compound & space group & case & method & remark & result \\
\hline
Nb3V3C2N4 & P3m1 & - & r²SCAN & - & ΔHf -0.96 eV per atom \\
MgBeSe2 & I-42d & - & DFT-LDA & - & mean atomic volume 20.4 Å3/atom \\
MgCd2ZnO4 & R3m & - & MACE-MPA-0 (machine-learned potential) & - & lowest q = 0 optical phonon frequency ν_opt (minus sign if imaginary) 33.65 cm-1 \\
ScCo4Zn & F-43m & uniaxial [111] strain of +4.5%, laterally clamped & GGA-PBEsol & without LO-TO splitting & highest phonon wavenumber at q = 0 (without LO–TO splitting) 350 cm-1 \\